Calculated properties

[HSE06@PBE] HfGe2SiO8 in Pmmm, uniaxial strain ε = +0.5% along [001]: computed band gap = 3.45 eV
[GGA-PBEsol] InLiO in P4/mmm, at 10 GPa: computed band gap = 0.00 eV
[HSE06@PBE] LiAuTe in Fddd: computed band gap = 1.82 eV
[revPBE] B2AlP2Sb in P3m1: computed band gap = 0.64 eV
[HSE06 hybrid DFT] Ag5Ti2F13 in C2/m, under biaxial strain of +1.5% in the (001) plane: computed band gap = 3.63 eV
[rev-vdW-DF2] InGa2N3 in Imm2: computed band gap = 0.48 eV
[GGA-PBEsol] Sn2TaNb3Ge4Sb2 in I4mm: computed band gap = 0.00 eV
[PBE+D3(BJ)] SnSiO4 in C2221, on the lattice of GeSiO4: computed band gap = 2.86 eV